Calculated properties

HSE06@PBE predicts that the rhombohedral ordered AlP₀.₅As₀.₅(112̄0) surface in R3m, no. 160 (thickness t = 17.8 Å) has an electron affinity of 4.23 eV.
PBE+D3(BJ) predicts that a free-standing 2D crystal of 4H-tin disulfide (N = 4 layers) (remark: doubtful) has an electron affinity of 5.33 eV. In the lab, SnS2 (P-3m1) shows an electron affinity of 4.16 eV (single crystal, 300 K, slight surface contamination, possible band bending, XPS and IPES).
DFT (PBE) predicts that the rhombohedral GaAlNAs(112̄0) surface in R3m, no. 160 (thickness t = 7.1 Å) has an electron affinity of 4.08 eV.
PBE+D3(BJ) gives a free-standing 2D crystal of monoclinic W₂MoS₃Se₃ in Cm, no. 8 (N = 2 layers) (remark: doubtful) an electron affinity of 4.16 eV.
HSE06@PBE predicts that a free-standing 2D crystal of rhombohedral SnHfO₃ in R3̄, no. 148 (1 layer thick) has an electron affinity of 1.54 eV.
r2SCAN+D4 predicts that the trigonal Cd₃MgZn₂O₆(101̄0) surface in P31m, no. 157 (thickness t = 10.1 Å) has an electron affinity of 4.62 eV.
DFT-LDA gives the rhombohedral ScInO₃(112̄0) surface in R3c, no. 161 (thickness t = 10.7 Å) an electron affinity of 4.48 eV.
DFT (PBEsol) predicts that the orthorhombic AgBiS(010) surface in Pnma, no. 62 (thickness t = 6.6 Å) has an electron affinity of 4.38 eV.
PBE+D4 predicts that a sheet of In2TeSe in R3m (2 layers) (remark: doubtful) has an electron affinity of 4.27 eV.
rev-vdW-DF2 gives a free-standing 2D crystal of CdI2-type hafnium diselenide (N = 2 layers) an electron affinity of 5.16 eV.
DFT (PBEsol) predicts that the rhombohedral SbBN₂(112̄0) surface in R3m, no. 160 (thickness t = 8.6 Å) (remark: doubtful: the cells may differ in a second way, such as a distortion that only some of them made, so their differences needn't come from the stated change) has an electron affinity of 2.79 eV.
DFT-LDA predicts that the rhombohedral Al₂CS(112̄0) surface in R3m, no. 160 (thickness t = 3.4 Å) has an electron affinity of 2.94 eV.